First-principles data

According to HSE06, Cr1 Mn1 P2 (#194) (at the lattice parameters of MnWP2) has a calculated energy gap of 0.0 eV.

According to r²SCAN, Br5 Cl1 Cr1 Cs2 (#107) ((110)-layered antiferromagnetic order) has an atomic volume of 33 Å3/atom.

According to r2SCAN+SOC, Ca1 Fr4 P2 (#166) has an electronic density of states near the Fermi level (within about 0.2 eV) of 0.682 states/eV per atom.

At the TM level, Ti3Cu2In3 (P-62m) (+1.6% biaxial strain in the (0001) plane, other dimensions held) shows a net magnetic moment μ of 0.1 Bohr magnetons per atom.

At the r²SCAN level, a 2D slab of ordered PbS0.5Se0.5 (biaxially strained in plane by +0.8%) shows an electron band mass of 0.17 m₀.

At the HSE06 level, Ag1 Al4 Cu1 Ni1 Pt1 (#47) shows an atomic volume of 14 Å3/atom.

At the HSE06 level, barium molybdate (#88) (at 16 GPa) (remark: doubtful) shows a direction-averaged hole mass mh (harmonic mean) of 2.325 m₀.

According to r²SCAN, Au4 Zn1 (#139) has an electronic density of states near the Fermi level (within about 0.2 eV) of 0.266 states/eV per atom.

At the GGA-PBEsol level, Mg2 N4 P1 Ti1 (#42) shows a largest single-site spin moment (m_max) of 0.388 μB.

According to GGA-PBEsol, Hg1 K1 Se1 (#12) (remark: doubtful) has a static dielectric constant of 17.

According to SCAN+rVV10, NpCo2 (R-3m) (remark: doubtful) has a net magnetic moment μ of 0.0 Bohr magnetons per atom.

According to LDA, Li4 O5 U1 (#87) (remark: doubtful: it includes the strain energy of another functional's geometry) has an E_f of -2.8 eV atom⁻¹. In the lab, it shows a formation enthalpy of -2639.4 kJ/mol (298.15 K, solution calorimetry).

According to r²SCAN, Fr2 H6 Ti1 (#164) has a calculated energy gap of 1.7 eV.

According to PBE0, ordered Cs0.5Rb0.25K0.25CdSb (#12) (at 6 GPa) (remark: doubtful: the cell's symmetry or starting geometry may have kept it from a lower structure) has a calculated Eg^dir of 1.334 eV.

According to vdW-DF2, Cu1 Fe2 In1 S4 (#121) has an electronic density of states near the Fermi level (within about 0.2 eV) of 0.822 states/eV per atom and a largest single-site spin moment (m_max) of 2.595 μB.

At the PET-OMat-S (machine-learned potential) level, ordered Ba0.5Sr0.5MgIn3 (#21) (under biaxial strain of -3% in the (001) plane) shows a strain energy Es of 11.86 meV per atom and an average in-plane stress (σxx + σyy)/2 (tensile > 0) of -2.215 GPa.